{"compound": "Ba₂TeCl₂", "space_group": "P3̄m1, no. 164", "method": "DFT-PBEsol", "elastic tensor component C33 [GPa]": 45.30, "elastic tensor component C44 [GPa]": 19.29, "Voigt-Reuss-Hill Poisson ratio ν_VRH": 0.308, "speed of sound (longitudinal, polycrystalline) [km/s]": 3.430, "transverse elastic wave velocity in the polycrystal [km/s]": 1.805, "Debye temperature from elastic constants [K]": 182.8}
{"compound": "In5SnBi3Te", "space_group": "P1", "method": "DFT-PBEsol", "formation energy [eV atom⁻¹]": 0.00}
{"compound": "CuAg₂SbTe₄", "space_group": "I4̄2m, no. 121", "method": "DFT (r2SCAN)", "electronic DOS in a window of about ±0.2 eV centered on the Fermi energy [states/eV per atom]": 0.354}
{"compound": "Sr₂Ca₂Cd₂P₂BiSb", "space_group": "Cm, no. 8", "system": "lattice fixed to that of Sr₂Ca₂Mg₂P₂BiSb", "method": "DFT-PBEsol", "remark": "without LO-TO splitting", "highest Γ-point phonon frequency [1/cm]": 255}
{"compound": "AlNaAsH", "space_group": "P6₃mc, no. 186", "method": "PET-OMat-S (machine-learned potential)", "formation energy [eV atom⁻¹]": -0.43}
{"compound": "CuBeF₄", "space_group": "P2₁/c, no. 14", "method": "PBEsol+DMFT", "largest long-lived d-shell local moment in the paramagnetic state [μB]": 0.972, "largest instantaneous d-electron local moment [μB]": 0.987}
{"compound": "Sb₃Se₂", "space_group": "R3̄m, no. 166", "system": "-3.6% (0001) biaxial strain, out-of-plane dimension fixed", "method": "r2SCAN+SOC", "calculated VBM–CBM gap [eV]": 0.00}
{"compound": "Ge₅SSe₃Te", "space_group": "R3m, no. 160", "method": "hybrid DFT (HSE06)", "calculated VBM–CBM gap [eV]": 0.67}